Calculated properties

Formula	System	Theory	Remark	Distance of the departing nitrogen atom from the attacked tantalum atom [Å]	Distance between the attacked Ta and the O of the molecule [Å]	d(O_molecule–H_transferred) [Å]	N(leaving)–H(transferred) distance [Å]
amorphous Ta3N5	reaction Ta-N + CH3OH → Ta-OCH3 + H-N of one molecule with one Ta-N bond, at one 2.2 Å bond picked as typical, with the attacked Ta bonded to 6 N, and the leaving N to 4 Ta at angles of 97°, 112° and 122° to the bond, in the product	r2SCAN+rVV10	a learned potential made the glass; other bonds change too; the molecule splits at another bond first	3.46	2.08	3.08	1.03